Computed values

- low-density amorphous InGaZnO4 (5.24 g/cm³), O atom (bonded to 1 In, 1 Ga and 1 Zn at 1.91 to 2.17 Å), defect-free, melt-quenched sample 1: DFT-r2SCAN (remark: such values missed their lab check; a learned potential made the glass) ¹⁷O quadrupole coupling constant (C_Q) 4.67 MHz, EFG asymmetry parameter η 0.63